[r2SCAN+U] Ca10Cr4O25P2 (P1): volume = 13.4 Å³ per atom